Calculated properties

(-111)-oriented monoclinic HfO2 after surface hydroxylation (2.3 × 10¹⁴ terminal and 2.3 × 10¹⁴ bridging OH groups/cm²), surface Hf atom (bonded to 6 O, and to O of the adsorbate; 1.6 Å below the adsorbate-free surface's top heavy atom; one of 2 alike) beside the adsorbed product of the step O-H* + Hf(OiPr)4 → O-Hf(OiPr)3* + iPrOH, adsorbed at a surface density of 0.76 × 10¹⁴ per cm² / r2SCAN ΔSCF on r2SCAN+rVV10 geometries (remark: its lab check passed, but had no case like this; the product may have lower forms; less sure for a transition metal in a compound) / core-level Hf 4f7/2 binding-energy shift (relative to the substrate's own line) 0.15 eV / initial-state part of the Hf 4f7/2 shift (relative to the substrate's own line) 0.06 eV / final-state (screening) part of the Hf 4f7/2 shift (relative to the substrate's own line) 0.09 eV
clean Ir(111) surface, Hf atom (bonded to 4 Cl, and to 2 Ir of the surface) of intact adsorbed HfCl4, adsorbed at a surface density of 0.98 × 10¹⁴ per cm² / RPBE ΔSCF on r2SCAN+rVV10 geometries (remark: not checked against measurements; less sure for a transition metal in a compound) / core-level Hf 4f7/2 binding-energy shift (relative to Hf bonded to 4 Cl in gaseous HfCl4, after adding the adsorbate-free surface's work function) -3.02 eV
amorphous Si3N4 surface with 4.3 NH2 and 4.3 NH groups per nm², Hf atom (bonded to 4 O, and to 2 N of the surface) of intact adsorbed Hf(OMe)4, adsorbed at a surface density of 0.86 × 10¹⁴ per cm² / r2SCAN ΔSCF on r2SCAN+rVV10 geometries (remark: not checked against measurements; one small patch, and a learned potential made the glass; the surface is metastable, as it has a lower form; less sure for a transition metal in a compound) / core-level Hf 4f7/2 binding-energy shift (relative to Hf bonded to 4 O in gaseous Hf(OMe)4) -1.14 eV / initial-state part of the Hf 4f7/2 shift (relative to Hf bonded to 4 O in gaseous Hf(OMe)4) 0.11 eV / final-state (screening) part of the Hf 4f7/2 shift (relative to Hf bonded to 4 O in gaseous Hf(OMe)4) -1.25 eV
hydroxylated m-ZrO2(-111) at a bridging OH coverage of 4.5 nm⁻², Hf atom (in C11H24HfN3; bonded to 3 N and 5 C, and to O of the surface) of reacted HfCp(NMe2)3 (turned into C11H24HfN3 (with H from the slab, on O)), adsorbed at a surface density of 0.75 × 10¹⁴ per cm² / PBEsol ΔSCF on r2SCAN+rVV10 geometries (remark: not checked against measurements; other products may be lower; less sure for a transition metal in a compound) / core-level Hf 4f7/2 binding-energy shift (relative to Hf bonded to 3 N and 5 C in gaseous HfCp(NMe2)3) 0.02 eV